DFT results

compound, symmetry, case, functional, remark, result
zincblende SiC, -, "Au in an interstitial position, q = +1, n_def = 1 × 10²⁰ cm⁻³, no scattering by free carriers", r2SCAN + T-matrix and Boltzmann transport, this method missed its lab check on dopants that give free carriers; the defect's scattering is probably a little low, lattice thermal conductivity κ_L at 300 K with the defect modeled as a massless force-constant perturbation 268 W/(m K)
regular Si-Si bond with added 2 H near the interface of SiO2 on Si(001) (model 2), -, "in the silicon, 1.9 Å away from interface 1", HSE06, one site in one model; not checked against measurements, "binding energy of 2 H relative to free atoms (positive = bound), in charge state +2 before and after 4.59 eV; binding energy of 2 H relative to free atoms (positive = bound), in charge state +1 before and after 4.19 eV"
Al1 Mg1 Si1, "Pnma, No. 62", -, r2SCAN, not checked against measurements, "total Fermi surface area, summed over both spins 20.7 Å⁻²; Fermi velocity averaged over the Fermi surface 9.86 ×10⁵ m/s; electronic density of states at the Fermi energy, N(E_F) 0.250 states/(eV atom)"
"H-covered Si(001)-2×1, strained by −3.0% in its plane", -, "reaction SiH4(g) + H* → SiH3* + H2(g) (exchange with a surface group; the molecule's Si atom gives one of its own H atoms to the leaving group, and takes the surface's) at a surface Si atom, cell cross-section 2.22 nm² parallel to the surface", transition-state theory on ωB97M-V//r2SCAN+rVV10 with a CCSD(T) cluster correction, not checked against measurements, log10 of the reaction rate per free site in s⁻¹ from the gas at 1 Torr and 400 °C -12.2; log10 of the reaction rate per free site in s⁻¹ from the gas at 1 Torr and 600 °C -8.1; log10 of the reaction rate per free site in s⁻¹ from the gas at 1 Torr and 800 °C -5.4; log10 of the reaction rate per free site in s⁻¹ from the gas at 1 Torr and 1000 °C -3.5
bare Cu(111), -, "SiH4 adsorbed, 0.88 nm² cell, gas at 10 Pa", transition-state theory on rev-vdW-DF2//r2SCAN+rVV10, this method missed its lab check on desorption, "log10 of the fractional coverage of physisorbed or chemisorbed intact molecules in equilibrium with the gas at 250 °C, not counting reactions -9.1"
AlB2-type MgB2, -, crystal structure from r2SCAN, HSE06, -, "ρ₀λ product along a (constant mean free path approximation) 9.38 ×10⁻¹⁶ Ω m²; resistivity–mean free path product for transport along c, constant-λ approximation 10.6 ×10⁻¹⁶ Ω m²; resistivity × mean free path (constant MFP, based on direction-averaged conductivity) 9.76 ×10⁻¹⁶ Ω m²"
alpha-quartz SiO2, -, "complex of a F dopant on an O site and a Mg dopant on a Si site, charge -1, atom: Mg with 3 O at 1.84 to 1.86 Å and 1 F at 2.04 Å, part of the defect", r2SCAN, -, ground-state Bader charge of Mg 1.67 e
gas-phase reaction Hf(OEt)4 → Hf(OH)(OEt)3 + C2H4, -, -, PBE0-D3(BJ), -, magnitude of the imaginary frequency at the transition state 1980 cm-1; R_TS(C-H) for bond breaking 1.411 Å; R_TS(O-C) for bond breaking 1.852 Å; length of the incipient O-H bond at the first-order saddle point 1.246 Å